PBEsol gives Si: silicon with 1 In and 2 Si added, in charge state +2, structure f9dcdc a ΔE vs. initial structure of -0.41 eV.